Computed values

Pnma La2TiO5(100)/R-3m Ba2NF(10-14) stack
functional: r²SCAN+rVV10 with HSE06 band edges
valence band offset Ev(La2TiO5) − Ev(Ba2NF): -2.28 eV
conduction band offset Ec(La2TiO5) − Ec(Ba2NF): 0.974 eV

WSSe/SnSe2 bilayer
functional: r²SCAN+rVV10
remark: unreliable, as it has next to no gap
areal binding energy: 15.1 meV/Å²
van der Waals gap: 3.51 angstrom
interface dipole (ID): -0.0458 eV